Simulation summary

FrNa2Ag3Sb2 (R-3m) by DD-PBE0 -> theoretical band gap 0.76 eV
tetragonal Cs3FeO4 (I4/mmm, no. 139) by r2SCAN meta-GGA -> density ρ 4.709 g/cc, average nearest-neighbor distance ⟨d_NN⟩ 2.285 angstrom, lattice constant a 6.756 angstrom, unit-cell edge length c 8.013 angstrom, Fe-site bond length averaged over the 4 nearest neighbours 1.787 angstrom
trigonal InSiTe3 (P-31m, no. 162), biaxially strained by +0.5% in the (0001) plane by r2SCAN+D4 -> theoretical band gap 0.73 eV
orthorhombic Ti3MoCo2Si3 (Amm2, no. 38), biaxially strained by -2% in the (001) plane by r2SCAN+rVV10 -> DOS within ~0.2 eV of E_F 0.514 states/eV per atom
monoclinic Sm2NiZnO6 (C2/m, no. 12) by DFT (PBEsol) -> E_f -2.12 eV/atom
monoclinic PbMgSeTe (P2/m, no. 10) by DFT (PBEsol) -> Debye temperature from elastic constants 220.0 K
rhombohedral Hg2SSe (R3m, no. 160), ordered R3m structure with 25% unlike-atom pairs by r2SCAN meta-GGA -> lattice constant a 4.287 angstrom, unit-cell edge length c 42.07 angstrom, density ρ 7.623 g/cc, average nearest-neighbor distance ⟨d_NN⟩ 2.608 angstrom
tetragonal ZrPd5Ga (P4/mmm, no. 123), ε_[001] = -2%, uniaxial by AM05 -> theoretical band gap 0.00 eV